First-principles data

In substituting for Zn in HfCuZn [P31m] (1 in 9) was studied in SCAN+rVV10, where its mean density of states in a window of roughly ±0.4 eV centred on EF equals 0.515 states/eV per atom.